| crystal | symmetry | case | method | remark | result | measured |
|---|---|---|---|---|---|---|
| intermetallic RhNiZn2 | I4/mmm | - | SOGGA | - | density of states within about 0.4 eV of the Fermi energy 0.435 states/eV per atom | - |
| CsAuZnSe2 (cesium gold zinc selenide) | Cmme | - | PBEsol | - | atomic volume 28.0 Å3/atom | - |
| ordered ZnSe0.5Te0.5 | Pmmn | - | PBEsol | - | incompressibility 71 GPa | - |
| Ca4SeTe3 | Cmmm | - | GAM | - | atomic volume 32.6 Å3/atom | - |
| Ti2ZrC (titanium zirconium carbide) | P63/mmc | - | PBEsol+DMFT | - | largest screened d-shell local moment in the paramagnetic phase 0.076 μ_B; maximum instantaneous local moment of a d shell 1.554 μ_B; mass enhancement m*/m 1.083 | - |
| Pb4S3SeSnTe | Imm2 | - | PBEsol | - | atomic volume 27.4 Å3/atom | - |
| NaYIn2Br6 (sodium yttrium indium bromide) | R3 | - | r²SCAN | - | theoretical smallest direct gap 3.690 eV | - |
| Al4As3InN2 | R3m | on the lattice of InGa4N2As3 | vdW-DF-cx | - | density of states within about 0.2 eV of the Fermi energy 0.073 states/eV per atom | - |
| AsBe2Na2Sb | P-6m2 | 1 + 1 superlattice | AFQMC | - | E_coh per atom 2.880 eV atom⁻¹ | - |
| Cu2Ga2STe3 | C2 | - | PET-MAD-S 1.6 (machine-learned potential) | - | ΔH_f -0.43 eV atom⁻¹ | - |
| ordered Sc0.5Al0.5N | P4/nmm | - | r²SCAN | - | G_VRH 176.2 GPa; modulus of elasticity (Hill average) 419.5 GPa; stiffness matrix element C11 465.6 GPa; stiffness matrix element C12 46.84 GPa; stiffness matrix element C13 143.6 GPa | - |
| sphalerite (SZn) | - | +1% biaxial strain in the (111) plane, other dimensions held | MS-PBEl | doubtful: the pseudopotential, basis or grid may have caused an error | E(ε) − E(0) 2.490 meV per atom; avg. in-plane stress (+ = tension) 1.987 GPa | - |
| LaPt2Zn3 | P6/mmm | - | r²SCAN | - | density of states within about 0.2 eV of the Fermi energy 0.418 states/eV per atom; direction-averaged Drude plasma frequency 5.937 eV; free-carrier plasma energy in the ab plane 4.231 eV; c-axis unscreened plasma energy 8.362 eV; ρ_0λ averaged over transport directions 11.53 10⁻¹⁶ Ω m²; ρλ figure of merit for basal-plane transport 19.70 10⁻¹⁶ Ω m² | - |
| L12 MnNi3 | Pm-3m | +2% uniaxial strain along [110], other dimensions held | PBEsol | - | density of states within about 0.2 eV of the Fermi energy 1.119 states/eV per atom; mean Fermi speed 2.407 10⁵ m/s; spin polarization near E_F 12.08 %; largest local spin magnetic moment μ_spin 3.107 μ_B; E(ε) − E(0) 4.645 meV per atom; uniaxial stress (tension positive) 6.769 GPa | unstrained MnNi3 (Pm-3m): ordered moment 3.2 μB (for Mn, ordered alloy) |
| HfSSe | P21/m | - | HSE06 | - | theoretical E_gap 1.43 eV | - |
| Na2TlNbO4 (sodium thallium niobium oxide) | I-42m | - | PBEsol | - | average high-frequency dielectric constant 3.923; n_∞ (orientational average) 1.981; birefringence (n_e − n_o) -0.014; softest optical mode frequency at q = 0 (negative if unstable) -25.94 cm⁻¹ | - |
| CuAl | Pm-3m | +2.4% biaxial strain in the (001) plane | PBEsol | doubtful | E(ε) − E(0) -6.787 meV per atom | - |
| OPb4Sb2 | I4/mmm | - | r²SCAN | - | softest optical mode frequency at q = 0 (negative if unstable) -132.2 cm⁻¹ | - |
| Cs2TlCl3 (cesium thallium chloride) | Immm | - | HSE06 | - | theoretical smallest direct gap 5.127 eV | - |
| Hg2SSe3Te2 | Cm | +0.75% biaxial strain in the (001) plane | r²SCAN+D3(BJ) | - | a 14.38 Å; unit-cell parameter b 3.975 Å; unit-cell edge length c 7.770 Å; volumetric mass density 7.070 g cm⁻³; average nearest-neighbor distance ⟨d_NN⟩ 2.555 Å; shortest center-to-vertex distance in the Se coordination polyhedron 2.516 Å | - |
| AsBr6CsLi2 | R-3 | - | optB88-vdW | - | ΔH_f -1.64 eV atom⁻¹ | - |
| intermetallic TiAgSn | F-43m | on the lattice of ScAgSn | LDA | - | density of states within about 0.2 eV of the Fermi energy 1.516 states/eV per atom; mean Fermi speed 1.643 10⁵ m/s; spin polarization near E_F 53.44 %; largest local spin magnetic moment μ_spin 0.451 μ_B | - |
| BrPbTeTl | R3m | - | rSCAN | - | ΔH_f -0.74 eV atom⁻¹ | - |
| AsCa2NZn | P21/m | - | PBEsol | - | atomic volume 19.1 Å3/atom | - |